Simulation summary

We ran PBEsol on KNaSn₂O₃ (Cm, no. 8) and found that its crystal density is 4.14 g/cm^3.

When Cu₂NbCl₇ (P1, no. 1) is calculated with r2SCAN+D4, the crystal density is 3.40 g/cm^3.